a shorted capacitor of wurtzite Al0.67Sc0.33N (0001) on Ti-ended TiN(111) and under Al(111) (8 cation planes thick, ordered alloy with zigzag chains of the rarer cation, rock-salt TiN and fcc Al strained to fit the film, abrupt single-domain model, at the top electrode) was studied in TASK on r2SCAN+rVV10 geometries (remark: the same calculation in r2SCAN+rVV10 missed its lab check; the bottom electrode is strained by up to 5.6%; an electrode reconstructed; includes any change in the interface's bonding), where its n-type SBH difference between polarization states (away from minus toward the electrode) equals -0.03 eV.